{"compound": "rhombohedral IrCo3", "space_group": "R-3m", "method": "GGA-PBE", "ΔE_f [eV atom⁻¹]": 0.08}